Simulation summary

orthorhombic TaWC2 (Pmm2) / AM05 (remark: doubtful: it includes the strain energy of another functional's geometry) / formation energy: -0.21 eV/atom
cubic MnFeNi6 (Fm-3m) / r2SCAN (remark: doubtful: it includes the strain energy of another functional's geometry) / formation energy: -0.18 eV/atom
L12 Ni3Mn (Pm-3m) / AM05 / formation energy: -0.08 eV/atom
SrLu2SnO6 (R32) / PW91 (remark: doubtful: it includes the strain energy of another functional's geometry) / formation energy: -2.73 eV/atom
orthorhombic AlGa3N4 (Imm2) / r2SCAN (remark: doubtful: it includes the strain energy of another functional's geometry) / formation energy: -0.47 eV/atom
orthorhombic NbWSi4 (Amm2) / PET-OMat-S (machine-learned potential) / formation energy: -0.20 eV/atom
Al4AsSb3 (P-4m2) / PBE / formation energy: -0.22 eV/atom
orthorhombic In3GaN4 (Amm2) / MS2 (remark: doubtful: it includes the strain energy of another functional's geometry) / formation energy: -0.05 eV/atom
triclinic InSbTe3 (P-1) / PBE+D3(BJ) / formation energy: -0.19 eV/atom
K4AsF (R-3m) / PBEsol / formation energy: -0.97 eV/atom
tetragonal LiAu6Cd (P4/mmm) / PET-OMat-S (machine-learned potential) / formation energy: -0.26 eV/atom
orthorhombic HfZrTi2Si4 (Pmmm) / PET-OMat-S (machine-learned potential) / formation energy: -0.49 eV/atom
SnCdO2 (Cm) / SevenNet-0 (machine-learned potential) (remark: doubtful: it includes the strain energy of another functional's geometry) / formation energy: -1.07 eV/atom
orthorhombic Ca3ZnF8 (Cmmm) / PBE / formation energy: -3.44 eV/atom
orthorhombic Co2NiCu2 (Imm2) / MACE-MPA-0 (machine-learned potential) / formation energy: 0.12 eV/atom
tetragonal In4PAs3 (I-42m) / revTPSS (remark: doubtful: it includes the strain energy of another functional's geometry) / formation energy: -0.17 eV/atom
orthorhombic thallium chloride (TlCl) (Cmcm) / SCAN / formation energy: -1.12 eV/atom [experiment: TlCl (Pm-3m): formation enthalpy = -204.1 kJ/mol, or -1.058 eV/atom (298 K)]
triclinic NaV4Cr3O12 (P1) / PBE+U / formation energy: -2.29 eV/atom
tetragonal Na2TaNbO6 (P4/mmm) / r2SCAN / formation energy: -2.76 eV/atom
β-gallium nitride / PBE (remark: doubtful: it includes the strain energy of another functional's geometry) / formation energy: -0.45 eV/atom [experiment: GaN (P63mc): formation enthalpy = -37.7 kcal/mol (standard heat of formation extracted from N2 equilibrium pressure curve, equilibrium N2 pressure)]
HgSnS3 (R-3) / LDA / formation energy: -0.39 eV/atom
orthorhombic PrCoSb (Amm2) / PBE / formation energy: -0.45 eV/atom
monoclinic Sr2HfSnO6 (C2/m) / LDA / formation energy: -3.35 eV/atom
hexagonal AlB5P6 (P-62m) / PBE+D3(BJ) / formation energy: 0.12 eV/atom